First-principles data

1. aqueous species Ga(C2H5O7P2)(OH)(H2O)2⁻, trigonal bipyramidal, singlet, ligand bound by 2 phosphoryl O, protonated at alcohol O and phosphoryl O; ligand, in any protonation state: 1-hydroxyethane-1,1-diphosphonate: B3LYP-D4/C-PCM with 12 explicit outer waters mean Ga–O_phosphoryl distance 1.910 angstrom, d_avg(Ga–OH) 1.838 angstrom, mean Ga–O(water) bond distance 2.047 angstrom, number of solute–outer water hydrogen bonds with the solute as donor 3, hydrogen-bond number NHB (donor: outer waters, acceptor: solute) 9